Calculated properties

PBEsol gives the Pt–vacancy pair moving on the Al sublattice in face-centered cubic aluminum (path: the lowest for long-range travel) (remark: this method missed its lab check) a lowest principal component of the activation elastic dipole tensor, transition state minus the orientation average of the ground state (positive if the crystal expands) of 2.7 eV, a ΔP_2 (ΔP_1 ≤ ΔP_2 ≤ ΔP_3), principal values of the saddle-point elastic dipole minus the orientation-averaged ground-state dipole, positive = expansive of 4.5 eV and a highest principal value of the activation elastic dipole tensor (saddle point minus orientation-averaged ground state, positive for expansion) of 5.9 eV.
ωB97M-V/C-PCM//B3LYP-D4 predicts that the aqueous cleavage of the Si-O bond of Si(OSiH3)2F-OSiH3 (a cluster model of SiO2) by water (helped by H2PO4⁻) (3 further explicit waters, etchant at 1 mol/L, associative path) (remark: this method missed its lab check; the change with temperature is unreliable) has a log10 of the Eyring rate constant per bond (s⁻¹) at 80 °C and 1 M etchant of 2.8 and a log10 of the Eyring rate constant per bond (s⁻¹) at 160 °C and 1 M etchant of 2.7.
HSE06 + Boltzmann transport with a constant relaxation time gives LaPtIn (P-62m) (r2SCAN structure) (remark: the same calculation in r2SCAN missed its lab check on Hall coefficients for a constant mean free path) an ordinary low-field Hall coefficient R_H for B ∥ a at 295 K (negative for electrons) of 2.08 ×10⁻¹⁰ m³/C, a weak-field ordinary Hall constant at 295 K for a c-axis field (positive if hole-like) of 11.2 ×10⁻¹⁰ m³/C and an ordinary R_H at 295 K (low-field limit, directional average, negative if electron-like) of 5.12 ×10⁻¹⁰ m³/C.
r2SCAN+rVV10 with HSE06 band edges + a hydrogenic model with r2SCAN's band mass gives a Mg_{Sb} center in rhombohedral antimony tritelluride (R-3m, No. 166) (at the chemical-potential limit giving the lowest formation energy, Δμ(Mg) = -1.96 eV, Δμ(Sb) = -0.19 eV (elemental references)) (remark: an unsure finite-size correction; not checked against measurements) a formation energy E_f of the defect with charge 0 for a Fermi level at the top of the valence band of 0.14 eV.
LAK with a full core hole on r2SCAN geometries predicts that an O atom (neighbours Ga at 1.94 Å (which has 5 O), Ga at 2.00 Å (5 O), In at 2.18 Å (5 O), In at 2.22 Å (6 O)) in amorphous In-Ga-Zn oxide (In:Ga:Zn = 4:2:3) (defect-free, quenched sample 1, 1 eV broadening, energy scale calibrated to ZnO's measured peak) (remark: such values missed their lab check; a learned potential made the glass) has a photon energy at which the O K-edge absorption cross section first reaches 0.25 Mb of 532.21 eV, a centroid energy of the O K-edge absorption spectrum between 528 and 548 eV of 538.92 eV, a location of the 1st of 4 maxima in the O K-edge absorption cross-section of 534.0 eV, an energy of the 2nd of 4 peaks in the O K-edge XANES of 537.8 eV, an oxygen K-edge NEXAFS peak position (3rd peak out of 4) of 541.1 eV and an energy of the 4th of 4 peaks in the oxygen K-edge X-ray absorption spectrum of 547.1 eV.
rev-vdW-DF2 predicts that the reaction Ti(N(CH3)2)(NH)* → Ti(N(CH3)2)N* + H* on N/Ti-terminated TiN(100) (remark: the barrier may be too low, as DFT didn't follow the whole path) has a N-H bond length in the transition state (breaking bond) of 1.46 angstrom, a magnitude of the imaginary vibrational wavenumber at the saddle point, slab kept rigid of 1208 1/cm, a net Bader charge on the adsorbate in the activated complex of -0.53 e and a ZPE(TS) − ZPE(reactant state) of -0.11 eV.
rev-vdW-DF2 gives the reaction SiH2Cl2* → SiHCl2* + H* on Si-terminated CoSi2(111) precovered with 6.3 CH2CHCH2 per nm² (cell cross-section 1.12 nm^2) (remark: this method missed its lab check on clean surfaces' barriers; the surface itself rearranges; an adsorbed state may be short-lived; the search may have missed a lower arrangement of the layer; the barrier may be too low, as DFT didn't follow the whole path; a lower path may have been missed) an E_a of the reverse step, with the products adsorbed apart as the reference of 0.69 eV.
r2SCAN+rVV10 + SOC predicts that Li interstitial inside the layer of free-standing monolayer 2H-MoSe2 (remark: the same atoms are lower as another defect; such values missed their lab check) has a (0/-) defect level above the top of the valence band of 1.23 eV, a (0/-) defect level below the bottom of the conduction band of 0.24 eV, a vacuum-referenced (0/-1) charge transition level of -4.25 eV, a (-/2-) defect level above the top of the valence band of 2.02 eV, a (-/2-) defect level below the bottom of the conduction band of -0.56 eV and a vacuum-referenced (-1/-2) charge transition level of -3.46 eV.
ωB97M-V//ωB97X-D3(BJ) predicts that the gas-phase dissociative electron attachment e⁻ + Si(allyl)(OMe)3 → Si(OMe)3⁻ + allyl (remark: not checked against measurements) has a minimum energy thermochemically required for the reaction at 0 K of 1.99 eV.
PBEsol predicts that Zn at the coincidence interface of Cu(111) with N-terminated WC-type TaN(0001) (one solute atom per 0.66 nm², matched at 4:3 surface cells, rotated by 30°, TaN strained by -0.6% and -0.6%) (remark: the same calculation in r2SCAN missed its lab check; an idealized interface, with no sites tried inside the TaN; the fracture surfaces are metastable) has an effect of solute on work of separation, per solute atom, Rice-Wang (positive = cohesion-enhancing, negative = embrittling), TaN-side fracture surface carrying the solute of 0.25 eV.
HSE06 ΔSCF on r2SCAN geometries predicts that a Ga atom (neighbours O at 1.85, 1.96 and 1.99 Å; H at 1.55 Å; nearest metal Zn at 3.15 Å; 1.55 Å from the defect) at an O vacancy holding one H (charge +1; as H on metal; the missing O was bonded to 3 Ga; nearest metals Ga at 1.7 Å, Ga at 2.7 Å, Zn at 3.2 Å, Ga at 3.3 Å and Zn at 3.5 Å) in amorphous In-Ga-Zn oxide (In:Ga:Zn = 1:2:1) (remark: not checked against measurements; a learned potential made the glass; without the cell's charged background, about 0.2 eV higher per unit of positive charge) has a Ga 2p core-level binding energy shift relative to the Ga average in the defect-free film of 0.16 eV.
PBEsol gives HfO2 in the polar orthorhombic Pca2_1 structure with Al replacing 3.12% and Gd replacing 3.12% of the cations, charge-balanced by vacancies on 1.56% of the O sites (0 GPa, Hf30AlGdO63 quasirandom supercell, single configuration) (remark: not checked against measurements) an a-axis length of 5.237 angstrom, a b-axis lattice parameter of 5.029 angstrom and a c of 5.062 angstrom.
DD-RSH-CAM predicts that a Mo_{Mg} center in rutile magnesium fluoride (P4_2/mnm, No. 136) has a nearest-neighbor Mo-F distance (charge state +1) of 2.03 angstrom, an off-center distance of the Mo dopant, charge state +1 of 0.01 angstrom, a nearest-neighbor Mo-F distance (charge state 0) of 2.09 angstrom, an off-center distance of the Mo dopant, charge state 0 of 0.00 angstrom, a nearest-neighbor Mo-F distance (charge state -2) of 2.07 angstrom and an off-center distance of the Mo dopant, charge state -2 of 0.80 angstrom.
ωB97M-V//ωB97X-D3(BJ) gives formation of CH3⁻ and Br from the weakly bound fragment complex CH3Br⁻ in the gas phase (remark: not checked against measurements) a ΔE_diss(0 K) of 3.31 eV.
binary-encounter-Bethe (BEB) theory on Hartree-Fock orbitals with an ωB97M-V threshold predicts that gaseous ZnMe(NSi2H6) (name: (disilylamido)(methyl)zinc) (remark: not checked against measurements) has an ionization rate constant K_iz for Maxwellian electrons at T_e = 2 eV of 3.6e-16 m³/s, an ionization rate constant K_iz for Maxwellian electrons at T_e = 3 eV of 3e-15 m³/s, an ionization rate constant K_iz for Maxwellian electrons at T_e = 5 eV of 2e-14 m³/s and an ionization rate constant K_iz for Maxwellian electrons at T_e = 10 eV of 1.1e-13 m³/s.
DD-PBE0 on HSE06 geometries predicts that the (Zn_{Si} + V_{Si}) complex in diamond cubic silicon (charge -2, spin 1, about C3v symmetry, nucleus: Si with 4 Si at 2.35 to 2.37 Å, 2.37 Å from the atom with the most spin, mean of 6 alike) has a Voronoi spin population of the atom of 0.041 electrons.
ωB97X-D3(BJ) predicts that gaseous Mo(CO)4(PH3)⁻ (doublet, anion of: tetracarbonyl(phosphine)molybdenum) has a ZPVE of 1.632 eV.
ωB97X-D3(BJ) gives the product complex for the gas-phase abstraction reaction Nb(CH3)3Cl2 + H → Nb(CH3)3Cl + HCl (spin multiplicity 2) a S − ΣS(free reactants) at 298 K, 1 bar of -45.3 J/(mol K), a Hirshfeld group charge Q of the atoms originating from the first reactant of -0.16 e and a sum of atomic spin populations over the first reactant of 1.00.
optB88-vdW//rev-vdW-DF2 predicts that adsorbed CH3NH2 on Si-terminated NbSi2(10-12) (remark: the same calculation in rev-vdW-DF2 missed its lab check; the surface itself rearranges) has a surface binding energy of the adsorbate, E_b (negative if bound) of -1.07 eV and a formation energy taking CH4(g), NH3(g) and H2(g) as reference states of -0.04 eV.
r2SCAN gives interstitial Cl diffusion in cubic tungsten (Im-3m, No. 229) (rate-limiting transition state for 3D diffusion, Cl adjacent to 5 W) (remark: rough, from a coarse k-mesh) a relaxation volume ΔV_rel of 19.4 Å^3.
r2SCAN predicts that an O atom (bonded to 1 In and 2 Ga; 2.16 Å from the defect) at interstitial H (charge -1; as a hydroxyl; nearest metals Ga at 2.4 Å, In at 2.6 Å, In at 2.7 Å, In at 3.2 Å and In at 3.2 Å) in a-InGaZnO (In:Ga:Zn = 2:2:1) (remark: not checked against measurements; a learned potential made the glass; metals trap two of the electrons, and in HSE06 such forms are almost never as stable as charge +1; includes a lasting rearrangement of the glass; without the cell's charged background, about 0.2 eV higher per unit of positive charge; with the core hole its sign may differ) has an initial-state O 1s binding energy relative to the average for oxygen in the defect-free film of -0.15 eV and a ΔE_B(O 1s, initial state) with respect to the same site in the defect-free cell of -0.23 eV.
B3LYP-D4/C-PCM with no outer waters gives aqueous C2H10N2²⁺ (singlet, protonated at amine N ×2; ligand, in any protonation state: ethylenediamine) a N–H bond length of the H with the most positive partial charge of 1.030 angstrom and a ZPE correction of 367.7 kJ/mol.
r2SCAN gives an Au_{i} center in rutile stannic oxide a Bader charge of the Au atom in charge state +4 of 1.31 e, a Bader charge of the Au atom in charge state +3 of 1.07 e, a Bader charge of the Au atom in charge state +2 of 0.69 e and a Bader charge of the Au atom in charge state +1 of 0.34 e.
r2SCAN gives the (N_{O} + V_{O}) complex in theta-aluminium oxide (C2/m, No. 12) (lowest-energy configuration for each charge state) (remark: not checked against measurements) a lowest principal value of the elastic dipole tensor for q = +1, E_F = E_VBM (positive = expansive) of 1.2 eV, an intermediate principal component of the defect elastic dipole in charge state +1, Fermi energy at the valence-band maximum, positive for a defect that expands the host of 3.5 eV and an elastic dipole tensor, max. principal value (q = +1, E_F at VBM, > 0 for expansion) of 9.1 eV.